DFT results

GaP₃Sr₃ (space group Cmce) by r²SCAN+rVV10 → Pugh ratio (K/G) 1.79, P-wave velocity VP 4.93 km/s, shear sound velocity 2.79 km/s, average acoustic velocity 3.11 km/s, Debye characteristic temperature 310 K, minimum lattice thermal conductivity κ_min 0.66 W/m-K
Ca₂OP₂Sr₂ (space group I4/mmm) by DFT-r2SCAN → O NQCC (absolute value) 1.63 MHz, highest ν_NQR(O) 0.488 MHz
GaMnRuV (space group F-43m) by DFT-r2SCAN → plasma frequency 1.86 eV, root-mean-square Fermi velocity 2.02 ×10⁵ m/s, resistivity–mean free path product (ρλ) 30.8 ×10⁻¹⁶ Ω m²
Ba₃Cu₄Si₂ (space group C2/m) by DFT-r2SCAN → CIE 1976 lightness 76, CIE a* 0.00, CIE b* 5, C* 5
BaGaGeMg₂ (space group I4mm) by DFT-r2SCAN → CIE 1976 lightness 74, CIE a* 6, CIE b* 0.00, C* 6
Ca2Mg3Rh2 (space group C2/m) by DFT-r2SCAN → average Bader charge of Ca 1.29 e, average Bader charge of Mg 1.19 e, average Bader charge of Rh -3.08 e
NdS₃Yb (space group Cmcm) by DFT-r2SCAN → ρλ figure of merit along the worst transport axis 937 ×10⁻¹⁶ Ω m²
Sr2GaSbO6 (space group P21/c) by DFT-r2SCAN → DOS effective mass md* of the conduction band 0.32 mₑ, electron effective density of states (Nc) at 300 K 4.4e+18 per cm³, energy offset of the second conduction band from the first 3.28 eV, mh 1.6 mₑ, effective hole mass for density of states calculations 4.6 mₑ, effective valence band density of states (300 K) 2.5e+20 per cm³
InNb₂Ta (space group Cmmm) by DFT-r2SCAN → V/N 18.9 Å³ per atom
V2AuAl (space group P4/mmm) by DFT-r2SCAN → vanadium electric field gradient (Vzz) -1.24 ×10²¹ V/m², vanadium electric field gradient (EFG) asymmetry parameter 0.51, V NQCC (absolute value) 1.56 MHz, highest ν_NQR(V) 0.326 MHz, aluminum electric field gradient (Vzz) -1.71 ×10²¹ V/m², aluminum electric field gradient (EFG) asymmetry parameter 0.00
CrRu6Ga5 (space group Immm) by DFT-r2SCAN → ρλ figure of merit along the worst transport axis 13.9 ×10⁻¹⁶ Ω m², transport spin polarization -12 %
Tl3AgMn2Se6 (space group C2/m) by DFT-r2SCAN → silver electric field gradient (Vzz) 2.09 ×10²¹ V/m², silver electric field gradient (EFG) asymmetry parameter 0.24, manganese electric field gradient (Vzz) 0.72 ×10²¹ V/m², manganese electric field gradient (EFG) asymmetry parameter 0.15, Mn NQCC (absolute value) 5.75 MHz, highest ν_NQR(Mn) 1.72 MHz
antiperovskite Sr3SnO (space group Pm-3m) by r²SCAN+rVV10 → modulus of rigidity 41.6 GPa, modulus of elasticity in tension 98.0 GPa, ν 0.18, calculated density 4.91 g/cm^3, B 50.9 GPa, elastic anisotropy index Aᵁ 0.00; vs lab value: density 4.78 g/cm³ (perovskite type)
Ta3Ga2N (space group P4132) by DFT-r2SCAN → Ta 5d PDOS per atom integrated over occupied states 3.9, EF-referenced center of mass of the occupied Ta 5d partial DOS -3.25 eV, Ga 4s PDOS per atom integrated over occupied states 0.9, EF-referenced center of mass of the occupied Ga 4s partial DOS -8.33 eV, Ga 4p PDOS per atom integrated over occupied states 2.3, EF-referenced center of mass of the occupied Ga 4p partial DOS -4.46 eV
MnPaS₆Sr₂ (space group P2₁/c) by DFT-r2SCAN → magnetisation μ0M 0.20 T, spin polarization at the Fermi level 100 %
WMnP (space group Pnma) by DFT-r2SCAN → mean Mn spin magnetic moment including the spin polarization it induces 2 Bohr magnetons